Calculated properties

When Tl2Cd3(CN2)4 (C2/m, monoclinic) is calculated with r2SCAN meta-GGA, the calculated min. direct gap is 2.06 eV. We ran r2SCAN meta-GGA on CsKTe (F-43m, cubic) and found that its magnetic moment per atom is 0.00 μ_B/atom.